Calculated properties

VFe2Rh (F-43m) by r2SCAN meta-GGA => theoretical energy band gap 0.00 eV
K₂Cr₃SbO₈ (C2/m) by HSE06 hybrid DFT => HSE06 band gap reduction on ferromagnetic spin alignment 0.66 eV, HSE06 band gap Eg for ferromagnetic ordering 3.16 eV
LuBiO2Cl2 (P4mm) by HSE06 hybrid DFT => theoretical minimum direct band gap 4.13 eV
Cs₂NaCoF₆ (R3̄m) by r2SCAN+U (remark: the magnetic order is undecided) => net spin moment 0.00 μB per atom
La5RhTe4 (R-3m) by r2SCAN meta-GGA => largest site-resolved magnetic moment 0.26 Bohr magnetons, spontaneous magnetization 0.00 T, Fermi-level spin polarization magnitude 0.0 %, energy by which FM order is favored over the best competing order 0.0 meV per magnetic atom
Cs6AuSbPo (P-6) by r2SCAN+rVV10 => V/N 51.2 Å³ per atom
RbGd2CuS4 (Cmcm) by DFT (PBE) => largest site-resolved magnetic moment 6.86 Bohr magnetons, spontaneous magnetization 0.00 T, energy by which FM order is favored over the best competing order -8 meV per magnetic atom
LaCd₃Bi₃ (R3̄) by r2SCAN meta-GGA => net spin moment 0.00 μB per atom
Li2CoBr2Cl2 (Cmmm) by HSE06 hybrid DFT => largest site-resolved magnetic moment 2.67 Bohr magnetons, spontaneous magnetization 0.00 T, energy by which FM order is favored over the best competing order -2 meV per magnetic atom
BaPd₄Sn₂ (I4/mcm) by DFT (PBE) => theoretical energy band gap 0.00 eV
BaGaSiH (P3m1) by r2SCAN meta-GGA => E_f -0.53 eV atom⁻¹
Ga5Al(BO3)6 (P-1), gap: G0W0, wavelength: 265, thickness: 500 by r2SCAN meta-GGA => theoretical Kane energy EP of the lowest direct interband transition 2.64 eV